Calculated properties

With detailed balance with unit sticking on rev-vdW-DF2, we obtain for Al(Me-amd)I2 on the Al-terminated NiAl(100) surface (Me-amd: N,N'-dimethylacetamidinate) (remark: this method missed its lab check on binding energies; a bond is so stretched that an adsorbate may be little more than its pieces) a log10 of the thermal desorption rate constant k_des in s⁻¹ at 200 °C of -17.7, a log10 of the thermal desorption rate constant k_des in s⁻¹ at 300 °C of -10.9 and a log10 of the thermal desorption rate constant k_des in s⁻¹ at 400 °C of -6.2.